First-principles data

With transition-state theory on rev-vdW-DF2//r²SCAN+rVV10, we obtain for the reaction MoCl5 → MoCl4* + Cl* on clean Pt(111) surface (10 Pa gas pressure, 1.07 nm² cell) (remark: this method missed its lab check on sticking probabilities; its electronic state is in doubt) a log10 of the reverse rate constant in s⁻¹ (250 °C) of 10.4. Calculations on the reaction MoO2Cl2 → MoOCl2* + O* at a full inhibitor layer of butylamine (bound by BuNH2 → C4H10N* + ½ H2; 5.9 per nm²), less one molecule per cell, on clean Mo(110) surface (10 Pa gas pressure, 1.54 nm² cell) with transition-state theory on r²SCAN+rVV10 (remark: not checked against measurements; from a constrained structure, not a true saddle; other bonds change too; the top may be a constrained point on the way into the layer; with estimated vibrations) yield a log10 of the reverse rate constant in s⁻¹ (400 °C) of -14.5. Calculations on the reaction Ru(EtCp)(NC4H4) → C11H12NRu* + H* (by C-H scission; Ru(EtCp)(NC4H4) = (ethylcyclopentadienyl)(pyrrolyl)ruthenium) on clean W(110) surface (10 Pa gas pressure, 1.13 nm² cell) with transition-state theory on rev-vdW-DF2//r²SCAN+rVV10 (remark: this method missed its lab check on sticking probabilities; with estimated vibrations) yield a log10 of the reverse rate constant in s⁻¹ (250 °C) of 6.1 and a log10 of the reaction probability per collision (250 °C) of 0.0. Calculations on the reaction [C4H9S]* + Hf(MeCp)2Me(OMe) → Me* + [C4H9S]Hf(MeCp)2(OMe)* (Hf(MeCp)2Me(OMe) = methoxo(methyl)bis(methylcyclopentadienyl)hafnium) at a full inhibitor layer of butanethiol (bound by BuSH → C4H9S* + ½ H2; 6.1 per nm²) on clean Cu(111) surface (10 Pa gas pressure, 1.48 nm² cell) with transition-state theory on rev-vdW-DF2//r²SCAN+rVV10 (remark: not checked against measurements; a higher saddle may lie on the way; a product has no bond to the surface, and might desorb; a surface atom is drawn up, over an unknown barrier; an inhibitor lifts off the surface, over an unknown barrier; from a constrained structure, not a true saddle; includes a rearrangement of the surface; the top may be a constrained point on the way into the layer; with estimated vibrations) yield a log10 of the reverse rate constant in s⁻¹ (250 °C) of 4.6. Calculations on the reaction O-H* + MoCl5 → O-MoCl4* + HCl at a full inhibitor layer of acetic acid (bound by AcOH + OH* → C2H3O2* + H2O; 5.4 per nm²) on a-Al₂O₃ with an OH site density of 7.2 sites/nm² (10 Pa gas pressure, 1.11 nm² cell) with transition-state theory on r²SCAN+rVV10 (remark: not checked against measurements; a higher saddle may lie on the way; a product has no bond to the surface, and might desorb; a surface atom is drawn up, over an unknown barrier; an unconfirmed saddle; one patch of a glass that a learned potential made; other bonds change too; the reference layer relaxed to a lower form; the slab has a lower form; with estimated vibrations) yield a log10 of the reverse rate constant in s⁻¹ (400 °C) of 5.2. With transition-state theory on optB88-vdW//r²SCAN+rVV10, we obtain for the reaction O-H* + HfCp2Cl2 → O-Hf(C5H5)Cl2* + CpH (HfCp2Cl2 = dichlorobis(cyclopentadienyl)hafnium) on hydroxylated m-ZrO₂(1̄11) slab carrying 4.5 bridging OH per nm² (10 Pa gas pressure, 1.33 nm² cell) (remark: r2SCAN+rVV10 missed its lab check on sticking probabilities; a higher saddle may lie on the way; a lower path may exist; other bonds change too; with estimated vibrations) a log10 of the reverse rate constant in s⁻¹ (250 °C) of 8.6 and a log10 of the reaction probability per collision (250 °C) of -2.0. Calculations on the reaction O-H* + Hf(MeCp)2Me(OMe) → O-Hf(MeCp)2(OMe)* + CH4 (Hf(MeCp)2Me(OMe) = methoxo(methyl)bis(methylcyclopentadienyl)hafnium) at a full inhibitor layer of acetic acid (bound by AcOH + OH* → C2H3O2* + H2O; 3.4 per nm²) on a-SiO₂ with an OH site density of 4.1 sites/nm² (10 Pa gas pressure, 1.45 nm² cell) with transition-state theory on ωB97M-V//r²SCAN+rVV10 (remark: not checked against measurements; a spectator ligand has slipped on or left its metal; one patch of a glass that a learned potential made; the slab has a lower form; with estimated vibrations) yield a log10 of the reverse rate constant in s⁻¹ (250 °C) of -4.8. With transition-state theory on rev-vdW-DF2//r²SCAN+rVV10, we obtain for the reaction [C4H9S]* + Zr(NMe2)4 → NMe2* + [C4H9S]Zr(NMe2)3 (Zr(NMe2)4 = tetrakis(dimethylamido)zirconium) at a full inhibitor layer of butanethiol (bound by BuSH → C4H9S* + ½ H2; 5.6 per nm²), less one molecule per cell, on bare TiN(100) slab (10 Pa gas pressure, 1.78 nm² cell) (remark: not checked against measurements; a higher saddle may lie on the way; from a constrained structure, not a true saddle; other bonds change too; the reference layer relaxed to a lower form; with estimated vibrations) a log10 of the reverse rate constant in s⁻¹ (250 °C) of 0.3. With transition-state theory on r²SCAN+rVV10, we obtain for the reaction [C2H3O2]* + MoCl5 → Cl* + [C2H3O2]MoCl4* at a full inhibitor layer of acetic acid (bound by AcOH + OH* → C2H3O2* + H2O; 3.9 per nm²) on a-Ta₂O₅ with an OH site density of 4.7 sites/nm² (10 Pa gas pressure, 1.27 nm² cell) (remark: not checked against measurements; from a constrained structure, not a true saddle; in the adsorbed product the ligand only bridges to the surface; one patch of a glass that a learned potential made; other bonds change too; the slab has a lower form; with estimated vibrations) a log10 of the reverse rate constant in s⁻¹ (400 °C) of 8.0. Calculations on the reaction O-H* + HfCl4 → O-HfCl3* + HCl on (0001)-oriented hexagonal La₂O₃ with a hydroxyl-terminated surface carrying 10.0 OH sites per nm² (10 Pa gas pressure, 1.20 nm² cell) with transition-state theory on HSE06-D3(BJ)//r²SCAN+rVV10 (remark: r2SCAN+rVV10 missed its lab check on sticking probabilities; a higher saddle may lie on the way; other bonds change too; the saddle may be that of another motion; the slab has a lower form; the surface has many forms, and lower ones may exist; with estimated vibrations) yield a log10 of the reverse rate constant in s⁻¹ (250 °C) of 10.7 and a log10 of the reaction probability per collision (250 °C) of 0.0. Calculations on the reaction NH2* + aniline → NHPh* + NH3 on amorphous Si₃N₄ film surface with NH₂ and NH site densities of 4.3 and 4.3 nm⁻², respectively (10 Pa gas pressure, 1.16 nm² cell) with transition-state theory on r²SCAN+rVV10 (remark: this method missed its lab check on sticking probabilities; its edge-sharing tetrahedra may be unusually reactive; one patch of a glass that a learned potential made; the slab has a lower form; with estimated vibrations) yield a log10 of the reverse rate constant in s⁻¹ (250 °C) of -4.1 and a log10 of the reaction probability per collision (250 °C) of -15.4. Calculations on the reaction O-H* + Ru(tmm)(CO)3 → O-Ru(CO)3(tmm·H)* (Ru(tmm)(CO)3 = tricarbonyl(trimethylenemethane)ruthenium) at a full inhibitor layer of bis(dimethylamino)dimethylsilane (bound by SiMe2(NMe2)2 + H* → SiC4H12N* + C2H7N; 1.9 per nm²) on disordered RuO2 layer on Ru(0001), with 3.8 OH per nm² (a model of ruthenium's native oxide) (1.57 nm² cell, gas at 10 Pa) with transition-state theory on r²SCAN+rVV10 (remark: not checked against measurements; from a constrained structure, not a true saddle; one patch of a glass that a learned potential made; other bonds change too; the true top may be higher; with estimated vibrations) yield a log10 of the reverse rate constant in s⁻¹ (250 °C) of 8.3.